Computed values

[PBEsol] Zr3TiSe8 (Amm2, orthorhombic) (remark: doubtful: it relaxed to a cell whose proportions differ from the given one's by over 8%; without LO-TO splitting): top optical phonon = 297 cm-1
[r2SCAN] LuYAl2O6 (Imm2, orthorhombic), constrained to the LaYAl2O6 lattice (remark: without LO-TO splitting): top optical phonon = 714 cm-1
[LDA] Ga2AlN3 (P3m1, trigonal), ε_[11-20] = +3%, uniaxial (remark: without LO-TO splitting): top optical phonon = 756 cm-1
[r2SCAN] AlNbO4 (Pbcn, orthorhombic), +2.4% (001) biaxial strain (remark: without LO-TO splitting): top optical phonon = 828 cm-1
[PBE] AgCuHgI4 (P222), +0.8% biaxial strain in the (100) plane (remark: without LO-TO splitting): top optical phonon = 128 cm-1
[SevenNet-l3i5 (machine-learned potential)] Mn3Fe9Co4 (Pmmm) (remark: without LO-TO splitting): top optical phonon = 309 cm-1
[PET-OMat-S (machine-learned potential)] Al2PSb (R3m, rhombohedral), -2% (0001) biaxial strain (remark: without LO-TO splitting): top optical phonon = 408 cm-1
[GFN1-xTB (tight binding)] LiAg3Cl4 (P-43m, cubic) (remark: without LO-TO splitting): top optical phonon = 345 cm-1